Calculated properties

Calculations on ilmenite-type zinc tin trioxide [No. 148] with LDA (remark: doubtful: it includes the strain energy of another functional's geometry) yield a ΔEf of -1.85 eV per atom.
Calculations on Sr6Cu5AgZn6 [P-6] with PBEsol yield a N(E) within ~0.4 eV of EF of 0.591 states/eV per atom and a highest zone-center phonon frequency of the computed cell of 167.9 1/cm.
Calculations on the (101) facet of tetragonal ordered Ta0.8Nb0.2W [No. 123] (9.4 Å film) with PBEsol yield a surface energy of 3.73 J m-2.
With PET-OMat-S (machine-learned potential), we obtain for neutral Bi_Sb in monoclinic Ge2BiSbSe5 [No. 8] (36-atom cell, from the pure elements) an energy of formation of -0.23 eV.
Calculations on the (010) facet of monoclinic Y2CuAl3 [No. 8] (6.6 Å film) with MACE-MPA-0 (machine-learned potential) yield a surface energy of 1.22 J m-2.
With r2SCAN+D3(BJ)-ATM, we obtain for hexagonal Nb4AlC2P [No. 187] a N(E) within ~0.4 eV of EF of 0.363 states/eV per atom.
With HSE06, we obtain for neutral In_As (site 1 of 4) in monoclinic InGa5P2As4 [No. 8] (36-atom cell) a calculated widest DOS gap near the Fermi level EF of 0.522 eV and a calculated E_LUMO − E_HOMO of 0.000 eV.
Calculations on orthorhombic BaLa3In2 [No. 26] with WC yield a N(E) within ~0.4 eV of EF of 1.133 states/eV per atom.
With r2SCAN, we obtain for TaMoSiC3 [P3m1] a N(E) within ~0.4 eV of EF of 0.451 states/eV per atom.
Calculations on the (10-10) facet of hexagonal hafnium(III) nitride [No. 194] (8.1 Å film) with PET-MAD-S 1.6 (machine-learned potential) yield a surface energy of 2.46 J m-2.
With r2SCAN, we obtain for the (10-10) surface of Sr2Cu3Al6 [P-62m] (20.1 Å film) a ⟨dNN⟩ of 2.599 angstrom, a slab thickness between the outermost nuclei of 18.03 angstrom and a closest atom–atom distance of 2.334 angstrom.
Calculations on Mo_Nb (site 1 of 5) in monoclinic TiNb10 [No. 12] (1 in 30) with PBEsol yield a N(E) within ~0.4 eV of EF of 1.399 states/eV per atom.